Computed values

| compound | case | theory | remark | result |
|---|---|---|---|---|
| clean monoclinic HfO2(-111) surface | etch step *HfCl + HCl(g) → *HfCl-Cl + H (on 1 O), where Cl is shared with Hf (HCl splitting its H-Cl bond; once the site has reacted with 1 HCl), surface area of 1.31 nm² per cell | r²SCAN+rVV10 | the saddle covers only a later part of the step | zero-point correction to the activation barrier (from the start of the path) 0.00 eV; zero-point correction to the transition-state energy (relative to the separated reactants) 0.14 eV |
| hydroxylated α-cristobalite SiO2(101) (single silanols, 4.9 OH/nm²) | band of the Hf-S stretch of SH bonded to Hf (mixed with the torsion of SH bonded to Hf; one mode per cell) at the reacting site after the step O-HfI3* + H2S → O-HfI2(SH)* + HI (earlier: HfI4 binds at O-H and loses I as HI), in-plane cell area of 1.6 nm² | PBEsol | such values missed their lab check in r2SCAN+rVV10; the product may have lower forms; less sure, as it couples to atoms that were held | harmonic wavenumber 331 cm-1 |